{"compound": "triclinic TiNiO3", "space_group": "P1, triclinic", "method": "r²SCAN+U", "effective density of valence states at 300 K [per cm³]": 2.7e+20, "distance to the next valence band of its spin [eV]": 0.30, "distance to the valence top of the other spin [eV]": 0.26}
{"compound": "litidionite (CuNaKSi4O10)", "method": "r²SCAN", "effective density of valence states at 300 K [per cm³]": 5.2e+20, "distance to the next valence band of its spin [eV]": 0.00, "distance to the valence top of the other spin [eV]": 0.23}
{"compound": "C8H16Cl2O4Pu", "space_group": "P-1", "method": "r²SCAN+rVV10", "effective density of valence states at 300 K [per cm³]": 5.1e+20, "distance to the next valence band of its spin [eV]": 0.01, "distance to the valence top of the other spin [eV]": 0.10}
{"compound": "triclinic C16H18CuO10", "space_group": "P-1, triclinic", "method": "r²SCAN+rVV10", "effective density of valence states at 300 K [per cm³]": 8.8e+20, "distance to the next valence band of its spin [eV]": 0.59, "distance to the valence top of the other spin [eV]": 0.27}
{"compound": "cubic WNaRb2F6", "space_group": "Fm-3m, cubic", "method": "r²SCAN+U", "effective density of valence states at 300 K [per cm³]": 2.1e+21, "distance to the next valence band of its spin [eV]": 0.00}
{"compound": "RbMn(PO4)2", "space_group": "P-1", "method": "r²SCAN+U", "effective density of valence states at 300 K [per cm³]": 2.5e+20, "distance to the next valence band of its spin [eV]": 0.01, "distance to the valence top of the other spin [eV]": 0.24}
{"compound": "monoclinic PuK2Cl4F2", "space_group": "C2/m, monoclinic", "method": "r²SCAN+rVV10", "effective density of valence states at 300 K [per cm³]": 4.3e+20, "distance to the next valence band of its spin [eV]": 0.00, "distance to the valence top of the other spin [eV]": 0.70}
{"compound": "monoclinic PuScNa2Se4", "space_group": "P2/m, monoclinic", "method": "r²SCAN+rVV10", "effective density of valence states at 300 K [per cm³]": 1.4e+19, "distance to the next valence band of its spin [eV]": 0.34, "distance to the valence top of the other spin [eV]": 1.27}
{"compound": "C14H18Cl4MoN2", "space_group": "C2/m", "method": "r²SCAN+rVV10", "effective density of valence states at 300 K [per cm³]": 3.3e+20, "distance to the next valence band of its spin [eV]": 0.01, "distance to the valence top of the other spin [eV]": 1.32}
{"compound": "Co2Fe3Sb(PO4)6", "space_group": "P1", "method": "r²SCAN+U", "effective density of valence states at 300 K [per cm³]": 3.4e+20, "distance to the next valence band of its spin [eV]": 0.01, "distance to the valence top of the other spin [eV]": 0.08}
{"compound": "C12H8CuN8NiO4", "space_group": "C2/c", "method": "r²SCAN+rVV10", "effective density of valence states at 300 K [per cm³]": 6.1e+20, "distance to the next valence band of its spin [eV]": 0.00, "distance to the valence top of the other spin [eV]": 0.25}
{"compound": "hexagonal PuBr2F", "space_group": "P63/mmc, hexagonal", "method": "r²SCAN+rVV10", "effective density of valence states at 300 K [per cm³]": 1.5e+21, "distance to the next valence band of its spin [eV]": 0.00, "distance to the valence top of the other spin [eV]": 1.71}
{"compound": "monoclinic V5Se4S4", "space_group": "C2/m, monoclinic", "method": "r²SCAN", "effective density of valence states at 300 K [per cm³]": 1.6e+20, "distance to the next valence band of its spin [eV]": 0.14, "distance to the valence top of the other spin [eV]": 0.24}
{"compound": "orthorhombic VAg3F8", "space_group": "C222, orthorhombic", "method": "r²SCAN", "effective density of valence states at 300 K [per cm³]": 8.4e+19, "distance to the next valence band of its spin [eV]": 0.09, "distance to the valence top of the other spin [eV]": 0.04}
{"compound": "BaPb2P2", "space_group": "R-3m", "method": "r²SCAN+rVV10", "effective density of valence states at 300 K [per cm³]": 3.2e+18, "distance to the next valence band [eV]": 1.18}
{"compound": "monoclinic V4FeMnO12", "space_group": "C2, monoclinic", "method": "r²SCAN+U", "effective density of valence states at 300 K [per cm³]": 1e+21, "distance to the next valence band of its spin [eV]": 2.00, "distance to the valence top of the other spin [eV]": 0.58}
{"compound": "orthorhombic CrCs2Br2Cl2", "space_group": "Cmce, orthorhombic", "method": "r²SCAN+U+rVV10", "effective density of valence states at 300 K [per cm³]": 3.5e+20, "distance to the next valence band of its spin [eV]": 0.05, "distance to the valence top of the other spin [eV]": 1.83}
{"compound": "cubic PaHgF6", "space_group": "Fm-3m, cubic", "method": "r²SCAN", "effective density of valence states at 300 K [per cm³]": 4.6e+20}
{"compound": "monoclinic Np2CeCs2Se6", "space_group": "C2/m, monoclinic", "method": "r²SCAN+rVV10", "effective density of valence states at 300 K [per cm³]": 1.4e+21, "distance to the next valence band of its spin [eV]": 0.00, "distance to the valence top of the other spin [eV]": 1.20}
{"compound": "cubic MnCaRb2F6", "space_group": "Fm-3m, cubic", "method": "r²SCAN+U", "effective density of valence states at 300 K [per cm³]": 1.6e+21, "distance to the next valence band of its spin [eV]": 0.00}
{"compound": "PbCuF6", "space_group": "P-1", "method": "r²SCAN", "effective density of valence states at 300 K [per cm³]": 2.2e+20, "distance to the next valence band of its spin [eV]": 1.14, "distance to the valence top of the other spin [eV]": 0.84}
{"compound": "orthorhombic NpNF", "space_group": "Pmmn, orthorhombic", "method": "r²SCAN", "effective density of valence states at 300 K [per cm³]": 4.8e+19, "distance to the next valence band of its spin [eV]": 0.04, "distance to the valence top of the other spin [eV]": 1.67}
{"compound": "monoclinic FeCuY2O6", "space_group": "P21/c, monoclinic", "method": "r²SCAN+U", "effective density of valence states at 300 K [per cm³]": 2e+19, "distance to the next valence band of its spin [eV]": 0.00, "distance to the valence top of the other spin [eV]": 0.32}
{"compound": "monoclinic CuTb2B8O16", "space_group": "P21/c, monoclinic", "method": "r²SCAN", "effective density of valence states at 300 K [per cm³]": 2.9e+20, "distance to the next valence band of its spin [eV]": 0.00, "distance to the valence top of the other spin [eV]": 0.28}